Simulation summary

r²SCAN run on W5Si2 (tungsten silicide) in No. 129, spin-paired calculation finished: density = 15.61 g/cc, atomization energy per atom = 7.16 eV atom⁻¹, electronic density of states at the Fermi level N(EF) = 0.296 per eV per atom
HSE06 run on CuGeP in Cc finished: calculated band gap Eg = 0.00 eV
an optimally tuned hybrid run on SiO2 in No. 122 finished: calculated band gap Eg = 10.37 eV; vs observed: SiO2 (hexagonal, P3121): band gap 8.9 eV (direct)
r²SCAN run on Co4Zn5 in I4/mmm finished: volume per atom = 12.3 Å³/atom
HSE06 fit to orders run on Fe3RhO6 (iron rhodium oxide) in No. 206, transition: Néel finished: HSE06 Weiss constant from a fit to ordered spin states = -526 K
r2SCAN+U+rVV10 run on Mn2Sn2O5 (manganese tin oxide) in No. 2 finished: density = 5.78 g/cc, energy above the lowest-energy combination of other phases = 29 meV/atom
r²SCAN run on Co2RuBe3 intermetallic in No. 12, (1 0 0) surface finished: surface formation energy = 2.65 J m⁻²
r²SCAN run on Co3Si (cobalt silicide) in No. 225, (3 3 1) surface finished: work function Φ = 4.89 eV
HSE06 run on Fr2SbH in No. 107 finished: calculated smallest direct band-gap energy Eg,dir = 1.81 eV
r2SCAN+rVV10 run on Pt3Se2 in Pnnm finished: volume per atom = 18.3 Å³/atom
r2SCAN+rVV10 run on AlSnN (aluminum tin nitride) in No. 156 finished: volume per atom = 15.8 Å³/atom
r²SCAN run on Mn4Si3 (manganese silicide) in No. 162 finished: magnetization M = 1.50 Bohr magnetons per atom
r²SCAN run on PdHfO4 (palladium hafnium oxide) in No. 14 finished: density = 8.77 g/cc, energy above the lowest-energy combination of other phases = 35 meV/atom, atomization energy per atom = 5.73 eV atom⁻¹
r2SCANh run on BaCa2LaMnFeNb2O12 in Cc finished: calculated smallest direct band-gap energy Eg,dir = 1.92 eV, density = 5.52 g/cc, energy above the lowest-energy combination of other phases = 31 meV/atom
DD-r2SCANH with spin-orbit coupling run on SrZrO3 (strontium zirconium oxide) in No. 20 finished: calculated band gap Eg = 6.22 eV
TASK run on Cs4LiInSn3 intermetallic in No. 9 finished: calculated Eg^dir − Eg (TASK) = 0.00 eV
HSE06 run on MgB4O7 in P6122 finished: calculated smallest direct band-gap energy Eg,dir = 9.22 eV
r2SCAN+rVV10 run on ScIrS3 (scandium iridium sulfide) in No. 12 finished: volume per atom = 18.8 Å³/atom
r²SCAN run on Sc2Te3 in Fddd finished: density = 5.17 g/cc, energy above the lowest-energy combination of other phases = -52 meV/atom, atomization energy per atom = 4.42 eV atom⁻¹; vs observed: Sc2Te3 (Sc2Te3 type, rhombohedral, R-3m): density 5.26 g/cm³ (298 K); Sc2Te3 (phase not stated): cohesive energy 4.38 eV per atom (heats of formation)
r²SCAN run on Nb12CrGa5C6 (niobium chromium gallium carbide) in No. 8 finished: density = 7.65 g/cc, energy above the lowest-energy combination of other phases = 76 meV/atom, atomization energy per atom = 6.36 eV atom⁻¹, electronic density of states at the Fermi level N(EF) = 0.32 per eV per atom
r2SCAN+rVV10 run on Cr2InAs3 in Pmn21 finished: formation energy from the elements = -0.27 eV atom⁻¹
r2SCAN+DMFT at 600 K with a fixed double counting run on TaNb2 intermetallic in No. 139 finished: proportion of states on the magnetic ions at the poorer edge of the DMFT band gap, defined as 0 if the gap is absent or set by a broad band = 0.00 %
r²SCAN run on FeCoSb (iron cobalt antimonide) in No. 216 finished: rigidity modulus = 61 GPa, elastic modulus = 160 GPa
r2SCAN+U+rVV10 run on CuCoVO4 (copper cobalt vanadium oxide) in No. 146 finished: formation energy from the elements = -1.64 eV atom⁻¹
r²SCAN run on BaLa5Ir3 intermetallic in No. 12 finished: density = 7.36 g/cc, energy above the lowest-energy combination of other phases = 12 meV/atom, atomization energy per atom = 5.42 eV atom⁻¹, electronic density of states at the Fermi level N(EF) = 0.57 per eV per atom
r2SCAN+rVV10 run on Ge2S5 in No. 114, spin-paired calculation finished: formation energy from the elements = -0.28 eV atom⁻¹
r²SCAN run on Na3In2 in P4132 finished: density = 3.57 g/cc, energy above the lowest-energy combination of other phases = 22 meV/atom, atomization energy per atom = 1.79 eV atom⁻¹, electronic density of states at the Fermi level N(EF) = 0.41 per eV per atom
r²SCAN run on Sr2Sc2Se5 (strontium scandium selenide) in No. 36 finished: density = 4.53 g/cc, atomization energy per atom = 4.79 eV atom⁻¹
r²SCAN run on Sc2GaP (scandium gallium phosphide) in No. 63 finished: rigidity modulus = 51 GPa, elastic modulus = 129 GPa
r2SCAN+U with independent particles and HSE06's gap run on MnF3 (manganese fluoride) in No. 15, gap: HSE06, wavelength: 589, thickness: 500 finished: polarization-dependent absorption edge shift = 0.54 eV, linear absorption coefficient at a wavelength of 589 nm = 0.00 per μm, maximum theoretical power conversion efficiency (PCE) of a solar absorber layer 500 nm thick = 14.6 %, independent-particle electronic dielectric constant = 3.04
G0W0 from HSE06 with spin-orbit coupling run on BaIn2BiSb (barium indium bismuth antimonide) in No. 10 finished: signed inversion gap at the G0W0 level (negative when bands are inverted) = 0.44 eV, G0W0 class margin = 0.44 eV, persistent inversion energy in the single-shot GW approximation = 0.44 eV
r²SCAN run on YMnSiO5 in No. 15 finished: largest atom-resolved magnetic moment = 3.13 μB, Js = 0.00 T, min(E_non-FM) − EFM = -9.3 meV per magnetic atom